gaseous SiH2Et2, name: diethylsilane
functional: ωB97M-V without VV10//ωB97X-D3(BJ)
dipole moment: 0.80 D